Computed values

* InGa₅Sb₆ (indium gallium antimonide) in P4̄m2: r2SCAN (remark: doubtful: the gap is so narrow that the bands may be inverted) conduction-band effective mass 0.02 m0
* A-type lanthanum(III) oxide, -1.5% uniaxial deformation along [11̄00]: r2SCAN0 calculated electronic band gap 6.33 eV; vs observed: unstrained La2O3 (P-3m1): band gap = 6.0 eV (approximate)
* Ca₂PdSi (calcium palladium silicide) in Amm2: PBEsol ΔE_f -0.62 eV/atom
* KNa3Se2 in P-4m2: AM05 ΔE_f -1.09 eV/atom